Computed values

1. TaVB4 (Pmma): HSE12s density of states within about 0.4 eV of the Fermi energy 0.288 states/eV per atom
2. rhombohedral In6BP2Sb5 (#160): r2SCAN density of states within about 0.4 eV of the Fermi energy 0.093 states/eV per atom